First-principles data

[PBEsol+DMFT] tetragonal CaRhPtGa₂ (space group P4/nmm, No. 129): largest long-lived d-shell local moment in the paramagnetic state = 0.000 μB, highest instantaneous on-site magnetic moment of the d electrons = 1.121 μB, m*/m_band = 1.024